When the gas-phase DEA reaction PF₂Cl + e⁻ → PFCl⁻ + F is calculated with B2GP-PLYP-D3(BJ)//ωB97X-D3(BJ) (remark: not checked against measurements), the 0 K thermochemical threshold energy is 4.10 eV.

We ran PBE0-D3(BJ)//ωB97X-D3(BJ) on the gas-phase dissociative ionization e⁻ + AcOnBu → CH3C(O)OCH2⁺ + nPr + 2 e⁻ (parent molecule: butyl acetate) and found that its 0 K thermochemical threshold energy is 10.97 eV.

We ran B2GP-PLYP-D3(BJ)//ωB97X-D3(BJ) on electron-impact cracking of CH₂FCH=CH₂ gas to H⁺ + CH₂FCCH₂ + 2e⁻ (parent molecule: 3-fluoropropene) (remark: this method's mean absolute error is over its lab check's limit) and found that its 0 K thermochemical threshold energy is 18.16 eV.

We ran PBE0-D3(BJ)//ωB97X-D3(BJ) on the gas-phase dissociative ionization e⁻ + Li(allyl) → Li + allyl⁺ + 2 e⁻ (remark: not checked against measurements) and found that its 0 K thermochemical threshold energy is 10.20 eV.

We ran r2SCAN-D4//ωB97X-D3(BJ) on the gas-phase ion-pair formation e⁻ + Ru(CO)4(NMe3) → Ru(CO)3(NMe3)⁻ + CO⁺ + e⁻ (remark: not checked against measurements) and found that its 0 K thermochemical threshold energy is 14.30 eV.

We ran CCSD(T)//ωB97X-D3(BJ) on the gas-phase dissociative electron attachment e⁻ + SiF3(OMe) → SiF3⁻ + OCH3 (remark: not checked against measurements) and found that its 0 K thermochemical threshold energy is 3.10 eV.

When the gas-phase dissociative ionization e⁻ + Mo(NtBu)(NMe2)2 → Mo(NtBu)(NMe2) + NMe2⁺ + 2 e⁻ is calculated with B2GP-PLYP-D3(BJ)//ωB97X-D3(BJ) (remark: not checked against measurements; a ground state's spin is unsure; the ion is taken intact, though it has a lower isomer), the 0 K thermochemical threshold energy is 12.25 eV.

We ran B2GP-PLYP-D3(BJ)//ωB97X-D3(BJ) on the H⁺ + I + 2e⁻ channel in the electron ionization of gas-phase HI (remark: not checked against measurements) and found that its 0 K thermochemical threshold energy is 16.44 eV.

When the gas-phase DI process e⁻ + W(CO)₃(PH₃) → 2e⁻ + W(CO)₃⁺ + PH₃ is calculated with PBE0-D3(BJ)//ωB97X-D3(BJ) (remark: not checked against measurements), the 0 K thermochemical threshold energy is 9.74 eV.

When the gas-phase dissociative electron attachment e⁻ + ZnMe(iPr) → Zn(iPr) + CH3⁻ is calculated with B2GP-PLYP-D3(BJ)//ωB97X-D3(BJ) (remark: not checked against measurements), the 0 K thermochemical threshold energy is 2.96 eV.

When the gas-phase ion-pair formation e⁻ + LaH(vinyl)2 → LaH(vinyl)⁺ + C2H3⁻ + e⁻ is calculated with ωB97M-V//ωB97X-D3(BJ) (remark: not checked against measurements), the 0 K thermochemical threshold energy is 7.89 eV.

When the gas-phase dissociative electron attachment e⁻ + NClBr → NCl + Br⁻ is calculated with PBE0-D3(BJ)//ωB97X-D3(BJ) (remark: not checked against measurements), the 0 K thermochemical threshold energy is -1.77 eV.

We ran r2SCAN-D4//ωB97X-D3(BJ) on the gas-phase dissociative ionization e⁻ + SiH2(NMe3) → SiH2 + NMe3⁺ + 2 e⁻ (remark: not checked against measurements) and found that its 0 K thermochemical threshold energy is 8.95 eV.

We ran PBE0-D3(BJ)//ωB97X-D3(BJ) on the gas-phase DEA reaction CHBr₂ + e⁻ → CHBr⁻ + Br (remark: not checked against measurements) and found that its 0 K thermochemical threshold energy is 1.69 eV.

We ran r2SCAN-D4//ωB97X-D3(BJ) on the gas-phase ion-pair formation e⁻ + Se(NH2)(OiPr) → Se(NH2)⁻ + OiPr⁺ (rearranged) + e⁻ (remark: not checked against measurements) and found that its 0 K thermochemical threshold energy is 6.53 eV.

We ran ωB97M-V//ωB97X-D3(BJ) on electron-impact dissociative attachment of InCl₂(AsH₃) gas forming InCl(AsH₃) and Cl⁻ (remark: not checked against measurements) and found that its 0 K thermochemical threshold energy is -1.51 eV.

We ran B2GP-PLYP-D3(BJ)//ωB97X-D3(BJ) on the gas-phase dissociative ionization e⁻ + Cu(CO) → Cu + CO⁺ + 2 e⁻ (remark: not checked against measurements) and found that its 0 K thermochemical threshold energy is 14.48 eV.

We ran PBE0-D3(BJ)//ωB97X-D3(BJ) on electron-impact cracking of SOI₂ gas to SI₂⁺ + O + 2e⁻ (remark: not checked against measurements) and found that its 0 K thermochemical threshold energy is 12.45 eV.

When gas-phase SiH₃⁺ formation via e⁻ + TeH(SiH₃) → TeH + SiH₃⁺ + 2e⁻ is calculated with B2GP-PLYP-D3(BJ)//ωB97X-D3(BJ) (remark: not checked against measurements), the 0 K thermochemical threshold energy is 10.64 eV.

When the gas-phase dissociative ionization e⁻ + SiCl3(OMe) → SiCl2(OMe) + Cl⁺ + 2 e⁻ is calculated with ωB97M-V//ωB97X-D3(BJ) (remark: not checked against measurements), the 0 K thermochemical threshold energy is 17.88 eV.

We ran B2GP-PLYP-D3(BJ)//ωB97X-D3(BJ) on the gas-phase dissociative ionization e⁻ + pyrimidine → C4H3N2 (SMILES [c]1cncnc1) + H⁺ + 2 e⁻ (remark: this method's mean absolute error is over its lab check's limit) and found that its 0 K thermochemical threshold energy is 18.43 eV.

We ran B2GP-PLYP-D3(BJ)//ωB97X-D3(BJ) on the gas-phase dissociative ionization e⁻ + Mo(PMe3) → Mo + PMe3⁺ + 2 e⁻ (remark: not checked against measurements; a ground state's spin is unsure) and found that its 0 K thermochemical threshold energy is 8.22 eV.

When the gas-phase dissociative electron attachment e⁻ + CdCl2 → CdCl⁻ + Cl is calculated with ωB97M-V//ωB97X-D3(BJ) (remark: not checked against measurements), the 0 K thermochemical threshold energy is 1.66 eV.

We ran PBE0-D3(BJ)//ωB97X-D3(BJ) on gas-phase NH₂⁺ formation via e⁻ + Mo(NH₂)₂ → Mo(NH₂) + NH₂⁺ + 2e⁻ (remark: not checked against measurements; a structure keeps a stray imaginary mode) and found that its 0 K thermochemical threshold energy is 14.63 eV.